Simulation summary

According to r2SCAN+rVV10, C6H8N2O4 (No. 14) has an average QTAIM atomic volume of C of 10.3 Å^3, an average QTAIM atomic volume of H of 5.7 Å^3, an average QTAIM atomic volume of O of 15.6 Å^3 and an average QTAIM atomic volume of N of 6.6 Å^3.

At the DFT-r2SCAN level, IrTi4Zn (No. 123) shows an average QTAIM atomic volume of Ti of 13.1 Å^3, an average QTAIM atomic volume of Ir of 22.6 Å^3 and an average QTAIM atomic volume of Zn of 19.4 Å^3.

According to DFT-r2SCAN, Ca5O13V3 (No. 176) has an electric field gradient V_zz at V of -2.56 ×10²¹ V/m², a η_Q(V) of 0.65, a V NQCC (absolute value) of 3.22 MHz and a highest-frequency V NQR line of 0.659 MHz.

At the DFT-r2SCAN level, Ba2InPd3Sn4 (No. 115) shows a ρλ along the worst axis of 35.5 ×10⁻¹⁶ Ω m².

At the DFT-HSE06 level, Cl6MnRbRu (No. 149) shows a theoretical electronic band gap of 1.94 eV.

According to DFT-r2SCAN, CeCu2LaO2Se2 (No. 99) has an electric field gradient V_zz at La of 7.22 ×10²¹ V/m², a η_Q(La) of 0.03, a La NQCC (absolute value) of 36.0 MHz, a highest-frequency La NQR line of 7.71 MHz, an electric field gradient V_zz at Cu of -0.31 ×10²¹ V/m² and a η_Q(Cu) of 0.20.

At the DFT-r2SCAN level, Ga4Ni2RhY (No. 166) shows a ħω_p (intraband, unscreened) of 4.26 eV, a lowest of the three principal unscreened plasma energies of 2.79 eV, a ħω of the lowest plasmon of 14.64 eV, a plasmonic quality factor −ε_1/ε_2 at 633 nm of 0.11, a solar absorptance of an opaque sample of 42 % and a visible transmittance T_vis at a film thickness of 10 nm of 32 %.

At the DFT-r2SCAN level, PtRhSr4 (No. 15) shows an incompressibility of 31 GPa.

According to r2SCAN+rVV10, Bi4InTe7 (P-3m1) (remark: metallic, and in good metals electrons carry most of the heat) has a ratio of bulk to shear moduli (K/G) of 1.96, a speed of longitudinal sound waves of 2.66 km s⁻¹, a transverse sound velocity of 1.47 km s⁻¹, an average elastic wave velocity v_m of 1.63 km s⁻¹, a T_Debye of 150 K and a κ_ph,min of 0.30 W m-1 K-1.

At the DFT-r2SCAN level, Hf3S8Sn2 (No. 12) shows a theoretical electronic band gap of 0.88 eV.

At the DFT-r2SCAN level, B2 MgSc shows a colour parameter L* of 81, an a* value of -4, a CIELAB b* of 1 and a C*_ab of 5.

At the DFT-r2SCAN level, NiPdPt (No. 63) shows a theoretical electronic band gap of 0.00 eV.